## barite-type KO4Cl, (0 0 1) surface plane, film thickness 3.6 Å
DFT (PBE) results
ionization potential: 7.08 eV

## rhombohedral B4C, neutral B monovacancy (VB) (next to 6 B), 30-atom host supercell, C-rich regime
MACE-MPA-0 (machine-learned potential) results
defect formation energy: 3.08 eV